CaTiTeO₆ [No. 149] by r2SCAN meta-GGA → powder d 2.31 pm/V, largest d with pump and harmonic polarised alike 3.35 pm/V, Miller ratio 0.094 pm/V
Ge2Se3S [Cm] by r2SCAN meta-GGA → powder d 2.74 pm/V, largest d with pump and harmonic polarised alike 4.63 pm/V, Miller ratio 0.032 pm/V
ordered Sn₀.₂₅Ge₀.₅Si₀.₂₅ [No. 122] by r2SCAN meta-GGA → powder d 32.1 pm/V, largest d with pump and harmonic polarised alike 43.9 pm/V, Miller ratio 0.009 pm/V
TlCd(NO₂)₃ [No. 146] by r2SCAN meta-GGA → powder d 5.12 pm/V, largest d with pump and harmonic polarised alike 8.29 pm/V, Miller ratio 0.426 pm/V